formula  symmetry  case  theory  remark  result
substitutional Re on the W site in amorphous W50Si20N30  -  mean over sites  r²SCAN  a learned potential made the glass  Bader charge of Re 0.37 e; volume of the Bader basin of Re 15.9 Å^3; on-site magnetic moment of Re 0 μ_B; distance between Re and the closest atom 2.03 Å
Ta4N5  I4/m  interstitial Re diffusion  r²SCAN  -  Bader charge on Re at the saddle point 1.11 e; Re magnetic moment at the saddle point 0 μ_B; saddle-point relaxation volume 15.7 Å^3; closest Re-N contact in the saddle-point configuration 2.08 Å; closest Re-Ta contact in the saddle-point configuration 2.70 Å
substitutional Re on the Ta site in amorphous Ni50Ta50  -  mean over sites  r²SCAN  a learned potential made the glass  Bader charge of Re -0.93 e; volume of the Bader basin of Re 19.1 Å^3; on-site magnetic moment of Re 0 μ_B; distance between Re and the closest atom 2.50 Å
RhAl  Pm-3m  Re migration by the vacancy mechanism, on Rh's site, paired with a vacancy of Rh  r²SCAN  -  Bader charge on Re at the saddle point -1.87 e; Re magnetic moment at the saddle point 0 μ_B; saddle-point relaxation volume 2.5 Å^3; closest Re-Al contact in the saddle-point configuration 2.39 Å
V2N  P-31m  interstitial Re  r²SCAN  -  Bader charge on Re -1.49 e; atomic magnetic moment of rhenium 0 μ_B; trace of the relaxation volume tensor 19.5 Å^3; d_min(Re-V) 2.15 Å
VN  P-6m2  Re substitutional on vanadium (Re(V))  r²SCAN  -  Bader charge on Re 1.35 e; atomic magnetic moment of rhenium 0 μ_B; trace of the relaxation volume tensor 2.5 Å^3; d_min(Re-N) 2.07 Å; d_min(Re-V) 2.66 Å
WC  P-6m2  Re substitutional on W (Re(W))  r²SCAN  -  Bader charge on Re 1.04 e; atomic magnetic moment of rhenium 0 μ_B; trace of the relaxation volume tensor -1.1 Å^3; d_min(Re-C) 2.18 Å; d_min(Re-W) 2.84 Å
substitutional Re on the Ta site in amorphous Ta39Al14N47  -  mean over sites  r²SCAN  a learned potential made the glass  Bader charge of Re 0.56 e; volume of the Bader basin of Re 16.5 Å^3; on-site magnetic moment of Re 0 μ_B; distance between Re and the closest atom 2.06 Å
wurtzite AlN  P63mc  Re substitutional on Al (Re(Al)), charge +4, atom: Re with 4 N at 1.83 Å, part of the defect  r²SCAN  -  ground-state Bader charge of Re 2.24 e
WN  Pm-3m  interstitial Re diffusion  r²SCAN  -  Bader charge on Re in the most stable configuration 0.90 e; magnetic moment of the rhenium atom in the minimum-energy configuration 0 μ_B; ΔV_rel (ground state) 8.0 Å^3; shortest Re-N distance in the lowest-energy state 2.05 Å